Computed values

LiInI4O12 in P-1 / r2SCAN+rVV10 / O 2p PDOS per atom integrated over occupied states: 4.9 / occupied O 2p band center relative to the valence band maximum: -2.31 eV